Simulation summary

optB88-vdW//rev-vdW-DF2 run on the reaction cyclo[C(CH3)CH2CH2CH2CH2]* → cyclo[C(CH3)CH2CH2CH2CH]* + H* on Ru(0001) (remark: not checked against measurements) finished: ΔE of reaction with adsorbates at infinite separation = -0.60 eV